DFT results

With rev-vdW-DF2, we obtain for SiH3CH3 adsorbed on Co/Si-terminated CoSi(100) precovered with 3.2 Me-amd per nm² (1.56 nm² cell, Me-amd: N,N'-dimethylacetamidinate) (remark: it may split as it lands; the layer has a lower arrangement that the search missed) a shortest Si–Co bond length between adsorbate and surface of 2.35 Å, a shortest silicon-silicon bond from adsorbate to surface of 2.91 Å, a shortest H–Co bond length between adsorbate and surface of 1.53 Å, a C–H bond distance in the adsorbate of 1.10 Å, a C–Si bond distance in the adsorbate of 1.93 Å and a longest Si–H bond in the adsorbed species of 1.73 Å.